First-principles data

GaS [R-3m], Cd substitutional on Ga, substitution level 1/14 by rMS-RPBEl (remark: doubtful: it includes the strain energy of another functional's geometry) => substitution energy 1.37 eV
MoAlSb (100) surface [I4mm], d_slab = 3.4 Å by r2SCAN => WF 4.32 eV
CoPt3 [Pmmm], Zn substitutional on Pt (next to 4 Co and 8 Pt), 16.7% Zn substitution by HSE06 => D(E) averaged from about 0.4 eV below to about 0.4 eV above E_F 0.396 states/eV per atom, spin polarization around the Fermi energy -6.23 %, total spin magnetic moment of the cell 5.257 μ_B, largest local spin magnetic moment μ_spin 2.473 μ_B
Zn4STe2Se [Pm] by HSE06 => threshold energy for strong absorption (10 per micrometer) 3.556 eV, reflectance R at λ = 589 nm 23.55 %, index of refraction at 589 nm 2.884, imaginary part of the refractive index at 589 nm 0.056, index of refraction at 193 nm 2.453, imaginary part of the refractive index at 193 nm 2.782
AuAl [Cmcm], In substituting for Al, 1 in 12 by rev-vdW-DF2 (remark: doubtful: it includes the strain energy of another functional's geometry) => substitution energy 0.62 eV
Ga7P2As2Sb3 [Cm], Se substituting for Sb (site 1 of 3), 1 in 9 by LDA (remark: doubtful: it includes the strain energy of another functional's geometry) => substitution energy -0.45 eV
Sc2CrH6 (111) surface [Fm-3m], d_slab = 11.2 Å by r2SCAN => surface formation energy 1.06 J/m2
VGe2O6 (001) surface [C2/c], d_slab = 10.4 Å by HSE06 => largest local spin magnetic moment μ_spin 1.264 μ_B
RhPtNiGa (110) surface [F-43m], d_slab = 8.4 Å by HSE06 (remark: doubtful: the cells may be in different spin or electronic states, so their differences needn't come from the stated change) => D(E) averaged from about 0.2 eV below to about 0.2 eV above E_F 0.307 states/eV per atom, spin polarization around the Fermi energy -6.51 %, largest local spin magnetic moment μ_spin 1.344 μ_B
Rb2TeSe2 [Cc], neutral Rb vacancy (7-fold site), 30-atom cell by HSE06 (remark: doubtful) => total spin magnetic moment of the cell 1 μ_B
LaMnSiN [P4/nmm] by LDA => D(E) averaged from about 0.4 eV below to about 0.4 eV above E_F 0.532 states/eV per atom, spin polarization around the Fermi energy 24.34 %, largest local spin magnetic moment μ_spin 1.484 μ_B
VPt2S4Te2 [C2/m] by LDA (remark: doubtful) => D(E) averaged from about 0.2 eV below to about 0.2 eV above E_F 0.447 states/eV per atom, spin polarization around the Fermi energy 74.97 %
Zr2Ti2Cr3N7 [R3m], S substitutional on N (site 4 of 7), 14.3% S substitution by OFR2 => D(E) averaged from about 0.4 eV below to about 0.4 eV above E_F 0.329 states/eV per atom, spin polarization around the Fermi energy -17.76 %, total spin magnetic moment of the cell 6.255 μ_B, largest local spin magnetic moment μ_spin 2.655 μ_B
K2NaNbSe4 (001) surface [I-42m], d_slab = 10.9 Å by HISS => computed E_gap 2.57 eV
Hf3Ti2TaN6 (010) surface [C2/m], d_slab = 14.0 Å by HSE06 (remark: doubtful: it includes the strain energy of another functional's geometry) => surface formation energy 2.62 J/m2
Na2ScSbTe4 [P2/m], Ti substitutional on Sb, substitution level 1/4 by HSE06 => substitution energy -2.06 eV